Calculated properties

Task: estimate the PBEsol result for Sn2MgBr6 in P-31m, no. 162 (remark: doubtful).
Answer: mean electronic dielectric constant ε∞ 5.512 and long-wavelength index of refraction (isotropic average) 2.348

Task: estimate the r2SCAN result for Sn2S3Se in P1.
Answer: mean electronic dielectric constant ε∞ 5.310 and long-wavelength index of refraction (isotropic average) 2.304

Task: estimate the PBEsol result for ordered Zr0.5Ti0.5O2 in I4_1md, no. 109.
Answer: mean electronic dielectric constant ε∞ 6.401, long-wavelength index of refraction (isotropic average) 2.530 and optical birefringence (extraordinary minus ordinary) 0.174
As measured, Zr0.5Ti0.5O2 (Pbcn) has a refractive index of 2.2 (film, at 500 nm).

Q: What does LDA give for ordered Mg0.25Cd0.25Zn0.5O in P3m1, no. 156 (remark: doubtful)?
A: The mean electronic dielectric constant ε∞ is 5.387 and the long-wavelength index of refraction (isotropic average) is 2.321.